compound, space group, method, result
C28H32CdO9, C2, r2SCAN+rVV10 shifted to the HSE06 gap, "RI (λ = 589 nm, ⊥ ab plane) 1.65; RI at 589 nm (along b) 1.79; index of refraction along a at a wavelength of 589 nm 2.03"
CoSeCl, P21/m, r2SCAN+rVV10 shifted to the HSE06 gap, n(589 nm) nearly ⊥ ab 2.72; RI at 589 nm (along b) 3.27; refractive index n at 6° from [100] (λ = 589 nm) 3.27
Rb3Ce2NpS6, No. 12, r2SCAN+rVV10 shifted to the HSE06 gap, "RI (λ = 589 nm, ⊥ ab plane) 2.09; RI at 589 nm (along b) 2.38; index of refraction along a at a wavelength of 589 nm 2.38"
Cs3RbMg2Br8, No. 164, r2SCAN+rVV10 shifted to the HSE06 gap, ordinary refractive index at 589 nm 1.65; refractive index n_c at 589 nm 1.68
PtO2, No. 166, r2SCAN+rVV10 shifted to the HSE06 gap, ordinary refractive index at 589 nm 3.00; refractive index n_c at 589 nm 2.28
ScPoBr, No. 59, r2SCAN+rVV10 shifted to the HSE06 gap, index of refraction along a at a wavelength of 589 nm 3.66; RI at 589 nm (along b) 3.82; refractive index n_c at 589 nm 2.86
Pr5Ta2O12, C2/m, r2SCAN shifted to the HSE06 gap, "RI at 589 nm (along b) 1.67; refractive index n_c at 589 nm 1.86; RI (589 nm, ⊥ bc plane) 2.12"
Na3PuO4(OH)2, No. 43, r2SCAN shifted to the HSE06 gap, index of refraction along a at a wavelength of 589 nm 1.80; RI at 589 nm (along b) 1.87; refractive index n_c at 589 nm 1.94
CaCoB14, No. 74, r2SCAN shifted to the HSE06 gap, index of refraction along a at a wavelength of 589 nm 4.38; RI at 589 nm (along b) 5.11; refractive index n_c at 589 nm 4.19
ordered Hg0.5Cd0.5S, No. 166, r2SCAN+rVV10 shifted to the HSE06 gap, ordinary refractive index at 589 nm 2.37; refractive index n_c at 589 nm 3.16
Tb2CrN4, No. 11, r2SCAN shifted to the HSE06 gap, RI at 589 nm (along b) 2.88; refractive index n at 46° from [100] (λ = 589 nm) 2.98; refractive index at 589 nm at 27° to the c axis 3.07
Y5ScN6, No. 12, r2SCAN shifted to the HSE06 gap, refractive index n at 54° from [100] (λ = 589 nm) 3.09; RI at 589 nm (along b) 3.12; refractive index at 589 nm at 34° to the c axis 3.15
Sr3Y2O6, I4/mmm, r2SCAN shifted to the HSE06 gap, ordinary refractive index at 589 nm 1.87; refractive index n_c at 589 nm 1.94
ScCr(BO3)2, No. 148, r2SCAN+U shifted to the HSE06 gap, ordinary refractive index at 589 nm 1.95; refractive index n_c at 589 nm 1.87
LiAcOS, No. 129, r2SCAN shifted to the HSE06 gap, ordinary refractive index at 589 nm 2.19; refractive index n_c at 589 nm 2.16
Cs2RbAlSb2, No. 72, r2SCAN+rVV10 shifted to the HSE06 gap, index of refraction along a at a wavelength of 589 nm 3.44; RI at 589 nm (along b) 3.01; refractive index n_c at 589 nm 3.25